With rev-vdW-DF2, we obtain for subsurface interstitial O under the Al-terminated θ-CuAl2(001) surface (the most weakly bound atom of an adsorbed layer of 5.5 O atoms/nm² (4 per cell), with the others left on the surface, most stable site up to 2.15 Å deep) a maximal host-lattice displacement u_max produced jointly by all O atoms in the cell of 0.69 Å and an energy cost of the host-lattice distortion caused by all O atoms in the cell together of 0.84 eV.
Calculations on an interstitial H atom beneath the Ru(0001) surface (1.7 H atoms/nm², most stable site 2.15 to 4.3 Å deep) with rev-vdW-DF2 yield a maximum relaxation distance of any host atom of 0.05 Å and an elastic strain energy stored in the host lattice of 0.11 eV.
Calculations on atomic H on the ferromagnetic Ni(111) surface (2.1 H atoms/nm², most stable site) with rev-vdW-DF2 yield a maximum relaxation distance of any host atom of 0.04 Å and an elastic strain energy stored in the host lattice of 0.01 eV.
Calculations on the transition state for N diffusion into Rh(111) (the most weakly bound atom of an adsorbed layer of 10.6 N atoms/nm² (6 per cell), with the others left on the surface, between its most stable site on the surface and that up to 2.15 Å deep) with rev-vdW-DF2 (remark: the saddle leads to a state with a displaced host atom) yield a maximal host-lattice displacement u_max produced jointly by all N atoms in the cell of 1.63 Å and an energy cost of the host-lattice distortion caused by all N atoms in the cell together of 3.58 eV.
With rev-vdW-DF2, we obtain for the C adatom on W(110) (1.8 C atoms/nm², most stable site) a maximum relaxation distance of any host atom of 0.10 Å and an elastic strain energy stored in the host lattice of 0.18 eV.
With rev-vdW-DF2, we obtain for subsurface interstitial O under the Ru/Si-terminated CsCl-type RuSi(110) surface (1.4 O atoms/nm², most stable site up to 2.15 Å deep) a maximum relaxation distance of any host atom of 1.02 Å and an elastic strain energy stored in the host lattice of 2.33 eV.
Calculations on the transition state for N diffusion into Ir(100) (1.7 N atoms/nm², between its most stable site on the surface and that up to 2.15 Å deep) with rev-vdW-DF2 (remark: the real surface reconstructs, unlike this one) yield a maximum relaxation distance of any host atom of 0.81 Å and an elastic strain energy stored in the host lattice of 2.78 eV.
With rev-vdW-DF2, we obtain for interstitial H in the subsurface of Al-terminated Al3Ta(110) (1.4 H atoms/nm², most stable site 2.15 to 4.3 Å deep) a maximum relaxation distance of any host atom of 0.12 Å and an elastic strain energy stored in the host lattice of 0.18 eV.
Calculations on atomic fluorine adsorbed on the Al–Ni-terminated (110) surface of NiAl (the most weakly bound atom of an adsorbed layer of 10.0 F atoms/nm² (7 per cell), with the others left on the surface, most stable site) with rev-vdW-DF2 (remark: metastable, as a structure with a displaced host atom lies lower) yield a maximal host-lattice displacement u_max produced jointly by all F atoms in the cell of 1.18 Å and an energy cost of the host-lattice distortion caused by all F atoms in the cell together of 4.08 eV.
With rev-vdW-DF2, we obtain for Si-terminated CoSi2(111) with B at the transition state for inward diffusion (2.0 B atoms/nm², between its most stable site up to 2.58 Å deep and that 2.58 to 5.16 Å deep) a maximum relaxation distance of any host atom of 0.36 Å and an elastic strain energy stored in the host lattice of 1.28 eV.
Calculations on atomic oxygen adsorbed on the Al–Co-terminated (110) surface of CoAl (the most weakly bound atom of an adsorbed layer of 10.3 O atoms/nm² (7 per cell), with the others left on the surface, most stable site) with rev-vdW-DF2 (remark: magnetic, but relaxed without spin) yield a maximal host-lattice displacement u_max produced jointly by all O atoms in the cell of 0.88 Å and an energy cost of the host-lattice distortion caused by all O atoms in the cell together of 2.89 eV.
Calculations on atomic C on the Pd(111) surface (1.7 C atoms/nm², most stable site) with rev-vdW-DF2 yield a maximum relaxation distance of any host atom of 0.10 Å and an elastic strain energy stored in the host lattice of 0.10 eV.